r²SCAN run on Th2AsON in Cmmm finished: formation energy = -2.52 eV per atom
GGA-PBE run on V2CH in No. 166 finished: formation energy = -0.47 eV per atom
r2SCAN+rVV10 run on NaF (sodium fluoride) in No. 109 finished: formation energy = -2.88 eV per atom [observed: NaF (Fm-3m): formation enthalpy = -2.96 eV/atom (298 K)]
r²SCAN run on NbN (niobium nitride) in No. 187 finished: formation energy = -1.21 eV per atom [observed: NbN (phase not stated): formation enthalpy = -59 kcal/mol (298 K)]
r2SCAN+U run on Ag3Co2F7 in P1 finished: formation energy = -1.74 eV per atom
r2SCAN+U run on Li2NiAlO4 (lithium nickel aluminum oxide) in No. 10 finished: formation energy = -2.26 eV per atom
GGA-PBE run on TlNiF3 (thallium nickel fluoride) in No. 194 finished: formation energy = -1.72 eV per atom
r²SCAN run on Li2ZnSn5 intermetallic in No. 122 finished: formation energy = -0.12 eV per atom